| Formula | Symmetry | System | Theory | Remark | top zone-centre optical mode [1/cm] |
|---|---|---|---|---|---|
| BPS4 | I222 | +3.6% biaxial strain in the (001) plane | PBEsol+D3(BJ) | without LO-TO splitting | 711 |
| Na₁₂Hg₂CuAgO₈ | #38 | - | MACE-MPA-0 (machine-learned potential) | without LO-TO splitting | 589 |
| MgCdSeTe | #25 | - | r2SCAN | without LO-TO splitting | 265 |
| TiSiO₄ | #187 | +1% uniaxial strain along [1-100] | LDA | without LO-TO splitting | 1204 |
| AgCuIn4 | I422 | - | PET-OMat-S (machine-learned potential) | without LO-TO splitting | 162 |
| HfZr3Se8 | P-3m1 | +1.6% biaxial strain in the (0001) plane, other dimensions held | PBE+D3(BJ) | without LO-TO splitting | 247 |
| Sc3In2N5 | I4/mmm | -2% biaxial strain in the (001) plane | PBEsol | without LO-TO splitting | 602 |
| MgZn2O3 | P3m1 | -0.75% biaxial strain in the (0001) plane | PBE | without LO-TO splitting | 572 |